Computed values

We ran DFT-r2SCAN on LaNi intermetallic in Pm-3m and found that its net magnetic moment μ is 0.00 Bohr magnetons per atom.
When ZnTe, doped with 10^16 cm⁻³ Li, grown at 720 °C with anion share 1 is calculated with VASP (PBEsol with hybrid band edges), the decimal logarithm of the hole number density per cubic centimetre is 16.95, the log₁₀ of the concentration of compensating charges in cm⁻³ is 14, the base-10 logarithm of the equilibrium solubility in cm⁻³ is 20.48 and the solute supersaturation Δμ is -0.941 eV.
We ran DFT-r2SCAN on scandium hafnium nitride (ScHf10N12) in P-31m and found that its mass per unit volume is 12.04 g/cm3, its ΔE vs. competing phases is 57 meV per atom, its crystal binding energy relative to isolated atoms is 7.33 eV/atom and its electronic density of states at the Fermi level N(EF) is 0.32 per eV per atom.
We ran DFT-r2SCAN on vacancy-ordered double perovskite Rb2TeCl6 and found that its net magnetic moment μ is 0.00 Bohr magnetons per atom.
We ran r2SCAN+rVV10 on CsCuTeS3 in P2_13 and found that its computed electronic band gap is 2.00 eV. In the lab, CsCuTeS3 (cubic) shows a band gap of 2.15 eV.
When PtCu intermetallic in Pm-3m (compare: structure) is calculated with DFT-PBEsol, the V_PBEsol is 13.17 Å³/atom and the PBEsol formation energy is -0.087 eV/atom.
We ran our DFT code (r2SCAN) on CuGaO2, doped with 10^19.6 cm⁻³ Mg, grown at 1100 °C with anion share 1 and copper share 1 and 10^−1 bar of hydrogen, annealed at 450 °C (remark: hydrogen from H2 or its compound with the anion, whichever gives it the lower chemical potential) and found that its decimal logarithm of the hole number density per cubic centimetre is 20.17 and its EA − EV is 0.452 eV.
We ran DFT-r2SCAN on barium palladium phosphide (BaPd2P2) in P4/mmm and found that its heat of formation is -0.91 eV/atom.
We ran RPBE on the (010) surface plane of palladium telluride (Pd4Te) in Cmcm and found that its oxygen adsorption energy calculated with the RPBE functional is 2.21 eV, its RPBE-calculated adsorption energy E_ads for OOH is 4.39 eV and its energy of adsorption of O minus that of OOH using the Hammer–Hansen–Nørskov revised PBE (RPBE) functional is -2.17 eV.
When Mg4B6O13 in I-43m is calculated with DFT-r2SCAN, the net magnetic moment μ is 0.00 Bohr magnetons per atom.
When a H(i) center in Ca5YPt2 intermetallic in P-1 is calculated with DFT-r2SCAN, the binding energy of a single interstitial H atom is 0.91 eV, the partial atomic volume of a single added H atom is -15.7 Å3 and the total magnetic moment of the cell with one extra H atom relative to the pristine cell is 0.00 μB.
When LaTbAl4 intermetallic in F-43m is calculated with DFT-r2SCAN, the mass per unit volume is 5.27 g/cm3, the ΔE vs. competing phases is 23 meV per atom and the electronic density of states at the Fermi level N(EF) is 0.79 per eV per atom.
When Au on BO2-terminated BaZrO3 under +0% strain with Ca in the oxide surface region and Ru as the first metal layer is calculated with our DFT code (PBEsol), the work of separation per unit area is 3.23 J m-2.
We ran DFT-r2SCAN on sodium gadolinium copper phosphide (NaGdCu2P2) in P-3m1 and found that its heat of formation is -0.83 eV/atom.
We ran DFT-r2SCAN on tin niobium sulfide (SnNbS2) in P3m1 and found that its net magnetic moment μ is 0.01 Bohr magnetons per atom.
We ran HSE06+D3 on ordered BeTe0.5Se0.5 in I-42d and found that its heat of formation is -0.67 eV/atom.